DFT results

Task: estimate the PET-OMat-S+D3(BJ) (machine-learned potential) result for HfSiC₂ (space group P6₃mc).
Answer: volume per atom 13.1 A^3/atom

Q: What does PET-MAD-S 1.6 (machine-learned potential) give for WMoC (space group P21/c)?
A: The volume per atom is 12.4 A^3/atom.

Q: What does GGA-PBEsol give for Te₂TiO₆ (space group P2₁/c)?
A: The volume per atom is 16.1 A^3/atom.

Q: What does PBE+D3(BJ) give for ZrSnS₂Se₂ (space group Pm)?
A: The volume per atom is 23.9 A^3/atom.